First-principles data

[PET-OMat-S (machine-learned potential)] TaAs [I4₁md], (110) biaxial strain, ε = -3%: cell volume per atom = 16.8 Å^3/atom
[HSE] WReS₄ [P6̄m2], P = 1 GPa: total magnetic moment per atom = 0.17 μB per atom
[r²SCAN] delta-WN [P-6m2], +1% uniaxial strain along [1-100], other dimensions held: N(E) within ~0.2 eV of E_F = 0.499 states/eV per atom, average electron speed at the Fermi level = 7.219 10⁵ m/s, strain energy = 1.998 meV atom⁻¹, uniaxial stress (tension positive) = 6.561 GPa
[GGA-PBE] Ru₄SnSi₃ [R3]: cell volume per atom = 14.4 Å^3/atom